[PBE+D3(BJ)] indium(II) telluride (InTe) (P63/mmc), two-dimensional crystal, 2-layer: CBM depth below vacuum = 4.1 eV